DFT results

According to r²SCAN, BaFeRhAs₂ (barium iron rhodium arsenide) in I4̄m2, tetragonal has a resistivity times mean free path along worst axis of 31.5 ×10⁻¹⁶ Ω m².
At the r²SCAN level, Sc₄TiZn₅ intermetallic in P4/mmm, tetragonal shows a net magnetic moment of 0.00 μB per atom.
According to r²SCAN, Rb₃ZnO₃ (rubidium zinc oxide) in C2/m, monoclinic has a magnetisation of 0.083 T and a spin polarisation at Fermi level of -100 %.
According to r²SCAN, LaIr₄Ge₂ (lanthanum iridium germanide) in P4₂/mnm, tetragonal has an interband ε2 (0.5 eV) of 26, an interband ε2 (0.75 eV) of 21, an interband ε2 (1 eV) of 22, an interband ε2 (1.25 eV) of 28, an interband ε2 (1.5 eV) of 26 and an interband ε2 (2 eV) of 24.
At the r²SCAN level, CaMgGa₃ intermetallic in Cmcm, orthorhombic shows a states at the Fermi level per eV per atom of its element (Ca 3d) of 0.38, a states at the Fermi level per eV per atom of its element (Ga 4s) of 0.020 and a states at the Fermi level per eV per atom of its element (Ga 4p) of 0.45.
According to r²SCAN, Ca₃MgAg intermetallic in P2₁/m, monoclinic has a states at the Fermi level of 0.73 per eV per atom.
According to r²SCAN, MgPd₈Ga₂ intermetallic in C2/m, monoclinic (remark: metallic, and in good metals electrons carry most of the heat) has a bulk over shear modulus of 3.72, a longitudinal sound speed of 4.50 km/s, a transverse sound speed of 2.00 km/s, a mean sound speed of 2.26 km/s, a Debye temperature of 273 K and a minimum lattice thermal conductivity of 0.78 W/(m K).
According to r²SCAN, Au₅Ge₂ (gold germanide) in C2/c, monoclinic has a states at the Fermi level per eV per atom of its element (Au 5d) of 0.11, a states at the Fermi level per eV per atom of its element (Ge 4s) of 0.097 and a states at the Fermi level per eV per atom of its element (Ge 4p) of 0.48.
According to r2SCAN+U, Ca2CrO3(PO4) in Cm has an elastic constant (C11) of 160 GPa, an elastic constant (C12) of 53.7 GPa, an elastic constant (C13) of 70.3 GPa, an elastic constant (C22) of 116 GPa, an elastic constant (C23) of 72.6 GPa and an elastic constant (C33) of 122 GPa.
At the r2SCAN+rVV10 level, stannite Ag₂CdGeSe₄ shows a mean electron effective mass of 0.07 electron masses.
In the lab, CaZnF4 (I41/a) shows a refractive index of 1.465 (at 589 nm, in the basal plane) and a refractive index of 1.455 (at 589 nm, along c). At the r2SCAN shifted to the HSE06 gap level, CaZnF₄ (calcium zinc fluoride) in Cmc2₁, orthorhombic shows a refractive index at 589 nm (along a) of 1.49, a refractive index at 589 nm (along b) of 1.47 and a refractive index at 589 nm (along c) of 1.48.
At the r²SCAN level, Cr₃Cu₂S₈Sb in R3̄m, rhombohedral shows a largest spin moment within a sphere of 2.73 μB.